## Ag$_{2}$BiPO$_{6}$ (C2/m, monoclinic)
HSE06 results
average of the 2 shortest interatomic distances from the Bi site: 2.015 Å

## Cs$_{2}$LiMnH$_{6}$ (P$\bar{3}$m1, trigonal)
CAM-B3LYP results
net magnetization: 0.20 μ_B/atom

## R-Nb2O5 (C2/m), +1.5% biaxial strain in the (100) plane, other dimensions held
HSE06 results
calculated band gap: 3.93 eV
lab value: unstrained Nb2O5 (phase not stated): band gap 3.41 eV

## GeH$_{3}$Cl (Cmc2$_{1}$, orthorhombic), at a pressure of 1 GPa
GLLB-SC results
average electron effective mass: 0.61 m₀

## C$_{14}$H$_{24}$N$_{2}$NiO$_{15}$P$_{4}$ (C2/c, monoclinic), (001) biaxial strain, ε = -1%
r2SCAN+rVV10 results
net magnetization: 0.03 μ_B/atom

## AlAsSSe3 (P1), +1.6% uniaxial strain along [010], other dimensions held
HSE06 results
calculated band gap: 2.01 eV

## ordered TiSi$_{0.5}$Ge$_{0.5}$ (C2/m, monoclinic), (100) biaxial strain, ε = +0.5%
PBEsol results
density of states within about 0.2 eV of the Fermi energy: 0.533 states/eV per atom
energy relative to the unstrained structure: 0.296 meV per atom
average in-plane stress (tensile positive): 0.716 GPa

## Pt$_{5}$Li$_{4}$ (I4/mmm, tetragonal)
PBEsol results
density of states within about 0.2 eV of the Fermi energy: 0.605 states/eV per atom

## VReFe$_{4}$ (F$\bar{4}$3m, cubic)
SevenNet-0 (machine-learned potential) results
isotropic aggregate V$_{P}$: 6.413 km/s
isotropic aggregate V$_{S}$: 2.697 km/s
elastic-constant Debye temperature T$_{D}$: 405.7 K

## Ta5RuGe2 (P-4m2)
HSE06 results
density of states within about 0.2 eV of the Fermi energy: 0.313 states/eV per atom

## K$_{6}$OSe$_{2}$ (P$\bar{3}$m1, trigonal), +1.5% shear, axes [1$\bar{1}$00] and [0001]
HSE06+BSE results
binding energy E$_{bind}$ of the lowest momentum-direct exciton: 0.684 eV
excitation energy of the lowest-lying bright excitonic state: 2.009 eV

## MoIrNi (P2$_{1}$/m, monoclinic)
SevenNet-l3i5 (machine-learned potential) results
remark: doubtful: it relaxed to a cell whose proportions differ from the given one's by over 8%
formation enthalpy: -0.22 eV/atom

## MnFeIr$_{2}$Co$_{2}$In$_{2}$ (P$\bar{4}$m2, tetragonal), ordered P$\bar{4}$m2 structure with 33% unlike-atom pairs
r²SCAN results
V/N: 14.6 Å³ per atom

## Sr3Rh7Cu2 (R-3m), at 5 GPa
PBEsol results
density of states within about 0.4 eV of the Fermi energy: 1.130 states/eV per atom

## RuNi2Ga (P4/mmm)
MACE-MPA-0 (machine-learned potential) results
elastic constant C$_{44}$: 97.33 GPa
Poisson's ratio (Voigt–Reuss–Hill average): 0.334

## CsRhS$_{2}$ (R$\bar{3}$m, rhombohedral)
r²SCAN results
lowest q = 0 optical phonon frequency ν$_{opt}$ (minus sign if imaginary): 66.42 cm⁻¹